Calculated properties

Formula  Symmetry  Case  Functional  Result
zinc-blende GaP  F-43m  Cr on Ga's site, charge 0, spin 3/2, about C3v symmetry  r²SCAN on HSE06 geometries  total chromium spin population 3.15 electrons; total gallium spin population 0.15 electrons; total phosphorus spin population -0.30 electrons
MgO  Fm-3m  Cr on Mg's site, charge +2, spin 1, about C2h symmetry  PBEsol on HSE06 geometries  total chromium spin population 1.90 electrons; total magnesium spin population 0.02 electrons; total oxygen spin population 0.08 electrons